compound & case & method & remark & impurity segregation energy with respect to the substitutional position in bulk Mo (negative = attractive) [eV] \\
\hline
In at the Σ11 (113)[1$\bar{1}$0] symmetric tilt grain boundary in bcc Mo & replacing Mo at the most open boundary site, coverage of one solute atom per 0.99 nm² & DFT-r2SCAN & this method missed its lab check & -1.53 \\